Computed values

PH3 over Ru(0001) partly covered by a (2×2) O adlayer of one-quarter monolayer in hcp threefold hollows, coverage 0.99 per nm², intact
functional: RPBE
remark: at best metastable, as a reacted form is lower in r2SCAN+rVV10
closest bonding distance of adsorbate P to surface Ru: 2.35 Å

PH3 adsorbed on Ru/Si-terminated CsCl-type RuSi(110)
functional: rev-vdW-DF2
remark: some starts fell apart, so it may be short-lived
shortest interfacial P–Ru bond, adsorbate P to surface Ru: 2.31 Å
r(P–H) within the adsorbate: 1.42 Å